crystal, symmetry, case, theory, "closest phosphorus–selenium distance, charge state +3 [Å]", "Δr(P) from the lattice site, q = +3 [Å]", "closest phosphorus–selenium distance, charge state +2 [Å]", "Δr(P) from the lattice site, q = +2 [Å]", "closest phosphorus–selenium distance, charge state +1 [Å]", "Δr(P) from the lattice site, q = +1 [Å]"
zinc-blende ZnSe, "F-43m, No. 216", phosphorus substituting for zinc (P(Zn)), HSE06 hybrid DFT, 2.25, 0.02, 2.32, 0.05, 2.37, 0.15